DFT results

Compound	Symmetry	System	Method	Remark	Anisotropic component (A∥ − A_iso)/2 of the ⁹¹Zr hyperfine tensor [MHz]
monoclinic ZrO2	P21/c	Y on Zr's site next to a vacancy of O, charge 0, spin 1/2, on the O site with 3 Zr at a mean 2.09 Å, about C1 symmetry, nucleus: Zr with 6 O at 2.05 to 2.27 Å, 3.49 Å from the atom with the most spin	DD-PBE0 on HSE06 geometries	hardly checked against measurements for such a metal; the orbital term is left out, and may be large; the isotropic part lacks core polarization	-11.6